Computed values

We ran DFT-r2SCAN on MoTbO₄F in P2₁/c, no. 14 (600 K) and found that its 50% quantile of the κL-weighted phonon frequency distribution is 44 1/cm and its 90% quantile of the κL-weighted phonon frequency distribution is 762 1/cm.
We ran r²SCAN+rVV10 on TlCsBr₄ in P2₁2₁2₁, no. 19 and found that its Cs-projected mean phonon frequency is 47 1/cm, its Tl-projected mean phonon frequency is 83 1/cm and its Br-projected mean phonon frequency is 91 1/cm.